The reaction [C4H10N]H* + RuO4 → [C4H10N]ORuO2(OH)* at a full inhibitor layer of butylamine (bound by BuNH2 → C4H11N*; 1.7 per nm²), less one molecule per cell, on amorphous Si3N4 with 4.3 NH2 and 4.3 NH per nm² (1.16 nm² cell, gas at 10 Pa) was studied in transition-state theory on optB88-vdW//r²SCAN+rVV10 (remark: not checked against measurements; a higher saddle may lie on the way; a lower path may exist; an unconfirmed saddle; its edge-sharing tetrahedra may be unusually reactive; one patch of a glass that a learned potential made; the slab has a lower form; with estimated vibrations), where its log10 of the reverse rate constant in s⁻¹ (250 °C) equals -5.2 and its log10 of the reaction probability per collision (250 °C) equals -4.7. A Zn atom (neighbours O at 1.91, 1.94, 1.96 and 2.02 Å; nearest metal Zn at 2.91 Å; 3.95 Å from the defect) at interstitial H (charge 0; as H on metal; nearest metals Zn at 1.7 Å, Zn at 1.7 Å, Zn at 2.6 Å, Zn at 3.3 Å and Ga at 3.4 Å) in amorphous In-Ga-Zn oxide (In:Ga:Zn = 1:3:6) was studied in LAK on r²SCAN geometries (remark: a learned potential made the glass; the structure isn't a minimum in HSE06; this form is never the stable one in HSE06), where its net s spin on the atom (in its PAW sphere) equals -0.004 electrons, its net p spin on the atom (in its PAW sphere) equals 0.000 electrons and its net d spin on the atom (in its PAW sphere) equals 0.019 electrons. Within PBEsol (partly with r²SCAN force constants) + T-matrix and Boltzmann transport, fluorine replacing phosphorus in cubic BP (1 x 10^20 uncharged defects per cm³ at 300 K, fluorine relaxed away from the ideal site, within the RTA) (remark: the same calculation in r2SCAN missed its lab check; from a small supercell, whose images affect the defect strongly) is found to have a phonon frequency (below which 50% of the heat is carried) of 2.6 THz and a phonon mean free path (below which 50% of the heat is carried) of 870 nm. Within r²SCAN+rVV10, Hf0.5Zr0.5O2:Bi (12.5 cat%) in the monoclinic P21/c phase with compensating V_O on 3.12% of sites (fully relaxed Hf14Zr14Bi4O62 supercell, one special quasi-random structure) (remark: not checked against measurements) is found to have an energy relative to the polar Pca21 phase of -6.7 meV per formula unit. An N atom (bonded to 2 H and C, and to Zr of the surface; donating an H bond to O) of intact adsorbed aniline on (-111)-oriented monoclinic ZrO2 after surface hydroxylation (4.5 × 10¹⁴ OH/cm² in bridging sites) (at a coverage of 0.75/nm²) was studied in r²SCAN ΔSCF on r²SCAN+rVV10 geometries (remark: its lab check passed, but had no case like this; a bond of the surface opens), where its core-level N 1s binding energy (from the vacuum level of the adsorbate-free surface, calibrated to one measured line) equals 404.40 eV. An O atom (bonded to 2 In and 1 Ga; 2.77 Å from the defect) at interstitial H (charge -1; as H on metal; nearest metals Zn at 1.7 Å, In at 1.9 Å, In at 3.0 Å, In at 3.3 Å and Ga at 3.4 Å) in amorphous multicomponent oxide with In, Ga and Zn cations in a mole ratio of 3:1:1 was studied in r2SCAN meta-GGA (remark: such values missed their lab check; a learned potential made the glass; usually not the lowest form at this charge), where its quadrupole coupling C_Q of ¹⁷O equals 4.77 MHz and its field-gradient asymmetry η equals 0.27. A C atom (in C3H7Cl2Si; bonded to 2 H, C and Si) of reacted Si(nPr)Cl3 (split into C3H7Cl2Si (on Hf and O) and Cl (on Hf)) on hydroxylated monoclinic HfO2 (-111) facet with 2.3 terminal OH and 2.3 μ-OH groups per nm² (at a coverage of 0.76/nm²) was studied in r²SCAN+rVV10 (remark: other products may be lower), where its bond length C-H equals 1.10 Å, its bond length C-C equals 1.54 Å, its bond length C-Si equals 1.84 Å and its height above the adsorbate-free surface's top heavy atom equals 2.8 Å. Within rev-vdW-DF2, the elementary step *SiCl3OC(CH3)(CHC(CH3)(O)) → *SiCl2OC(CH3)(CHC(CH3)(O)) + *Cl on the Si termination of RhSi(011) (structure type MnP, cell axes b < a < c) (remark: this method missed its lab check; a lower, chelated state may have been missed) is found to have an activation barrier from the adsorbed reactant of 0.83 eV. Within harmonic transition-state theory on RPBE//rev-vdW-DF2, cyclo[CH(SiH3)CHCHCHCH]* → cyclo[CH(SiH2)CHCHCHCH]* + H* on Si-terminated C54-TiSi2(111) is found to have a log10 of the backward rate constant in s⁻¹ (300 °C, per site at unit coverages) of 8.9 and a log10 of the reaction probability per collision from the gas (300 °C) of -9.4. The reaction Si-H* + Ru(PhEt)(Et-chd) → Si-Ru(PhEt)(Et-chd·H)* (Ru(PhEt)(Et-chd) = (1-ethyl-1,4-cyclohexadiene)(ethylbenzene)ruthenium) on Si(100) (2×1) reconstructed surface with every dimer atom capped by one H (supercell area of 1.18 nm²) was studied in r²SCAN+rVV10 (remark: not checked against measurements), where its reaction energy (from the separated reactants to the adsorbed products, with the surface annealed) equals -0.88 eV. the dissociation of SnFI3 into SnI3 and F in the gas phase was studied in PBE0-D3(BJ)//ωB97X-D3(BJ) (remark: not checked against measurements), where its bond dissociation energy at 0 K equals 4.27 eV. Within DFT-LDA, GaN (wurtzite), Li content 8.33% and Si content 16.7% of cation sites (fully relaxed Ga36Si8Li4N48 supercell, one special quasi-random structure) (remark: not checked against measurements) is found to have an electromechanical coupling kt² of 2.0 %. Within RPBE//rev-vdW-DF2, SiHF* dissociation to SiF* + H* at the (211) surface of iridium (remark: the saddle is mainly another motion than the bond's breaking) is found to have an activation barrier from the adsorbed reactant of 0.17 eV. A Zn atom (bonded to 4 O at 1.88 to 2.08 Å) (the lower in coupling of 2 such) in amorphous In-Zn oxide (In:Zn = 1:5) (defect-free, quenched sample 1) was studied in r²SCAN with semicore states (remark: such values missed their lab check; a learned potential made the glass), where its quadrupole coupling C_Q of ⁶⁷Zn equals -30.8 MHz. Within HSE06 on r²SCAN geometries, an O atom (bonded to 1 In, 1 Ga and 1 Zn; to 2 In, 1 Ga and 1 Zn without the defect; 3.75 Å from the defect) at interstitial H (charge +1; as a hydroxyl; nearest metals Ga at 2.3 Å, Ga at 2.4 Å, Ga at 2.6 Å, Zn at 2.7 Å and In at 2.7 Å) in amorphous multicomponent oxide with In, Ga and Zn cations in a mole ratio of 2:2:1 (remark: such values missed their lab check; a learned potential made the glass) is found to have a quadrupole coupling C_Q of ¹⁷O of 5.34 MHz. Within ωB97M-V//ωB97X-D3(BJ), the gas-phase dissociation GeF4(OMe2) → GeF4 + Me2O (remark: not checked against measurements) is found to have a bond dissociation energy at 0 K of 0.48 eV.